Calculated properties

PBE gives NiFe (space group C2/m) a shortest nearest-neighbor distance of 2.461 Å.
PBEsol predicts that the titanium molybdenum silicide TiMoSi₂ (space group No. 11) has a shortest nearest-neighbor distance of 2.485 Å.
PBE predicts that Pt₃Se₄Te₂ (space group No. 12) has a shortest nearest-neighbor distance of 2.550 Å.
PBEsol gives the zirconium titanium nitride ZrTi₅N₆ (space group No. 12) a shortest nearest-neighbor distance of 2.046 Å.
r2SCAN predicts that PdNiGeSi (space group P21) has a shortest nearest-neighbor distance of 2.278 Å.
r2SCAN predicts that AlGa2B3N6 (space group Cm) has a shortest nearest-neighbor distance of 1.502 Å.
PBE gives CuInSSe (space group No. 9) a shortest nearest-neighbor distance of 2.311 Å.
PBE gives Pb6S3SeTe2 (space group C2/m) a shortest nearest-neighbor distance of 2.991 Å.
PBEsol gives the hafnium sulfide Hf₃S₄ (space group No. 12) a shortest nearest-neighbor distance of 2.511 Å.
PBE gives ordered Zr₀.₅Ti₀.₅O₂ (space group No. 4) a shortest nearest-neighbor distance of 1.866 Å.
r2SCAN predicts that Li₂VO₂F (space group No. 12) has a shortest nearest-neighbor distance of 1.954 Å.
LDA predicts that thortveitite-type In₂Si₂O₇ has a shortest nearest-neighbor distance of 1.608 Å.
r2SCAN gives PdP2 (space group C2/c) a shortest nearest-neighbor distance of 2.208 Å.
PBE gives TiGeSi (space group No. 15) a shortest nearest-neighbor distance of 2.578 Å.
PBEsol predicts that LaCN₂Cl (space group No. 11) has a shortest nearest-neighbor distance of 1.219 Å.
PBEsol gives intermetallic LiAg₂ (space group No. 10) a shortest nearest-neighbor distance of 2.736 Å.
PBE gives the cobalt phosphide CoP₂ (space group No. 14) a shortest nearest-neighbor distance of 2.201 Å.
PBE gives Sn₂GeSeTe₂ (space group No. 11) a shortest nearest-neighbor distance of 2.704 Å.
PBEsol gives ordered Sn₀.₅Ge₀.₅Te (space group No. 8) a shortest nearest-neighbor distance of 2.870 Å.
PBE gives wolframite-type MnMoO₄ (remark: not the ground state) a shortest nearest-neighbor distance of 1.807 Å.
LDA predicts that Na3Pb2 (space group C2/m) has a shortest nearest-neighbor distance of 3.243 Å.
PBEsol predicts that ordered Hf₀.₅Ti₀.₅O₂ (space group No. 5) (remark: doubtful) has a shortest nearest-neighbor distance of 1.880 Å.
PBEsol predicts that ordered Hf₀.₅Zr₀.₅O₂ (space group No. 4) has a shortest nearest-neighbor distance of 2.026 Å.
PBEsol gives V2W3 (space group C2/m) a shortest nearest-neighbor distance of 2.597 Å.
PBEsol predicts that intermetallic Fe₃PtNi₂ (space group No. 12) has a shortest nearest-neighbor distance of 2.470 Å.
PBEsol gives In₆P₅As (space group No. 8) a shortest nearest-neighbor distance of 2.536 Å.
PBEsol gives the calcium manganese oxide Ca₃MnO₄ (space group No. 12) a shortest nearest-neighbor distance of 2.275 Å.
PBEsol gives PtPdTe4 (space group P21/c) a shortest nearest-neighbor distance of 2.704 Å.
PBEsol predicts that WMo (space group P21/m) has a shortest nearest-neighbor distance of 2.717 Å.
PBEsol predicts that an ordered In₀.₅Ga₀.₅Te(112̄0) slab (space group No. 166) (6.3 Å film) (remark: doubtful) has a shortest nearest-neighbor distance of 2.576 Å.
PBEsol predicts that the barium nickel germanide Ba₂Ni₅Ge₄ (space group No. 12) has a shortest nearest-neighbor distance of 2.271 Å.
PBE predicts that Ti2Si3Ge (space group C2) has a shortest nearest-neighbor distance of 2.557 Å.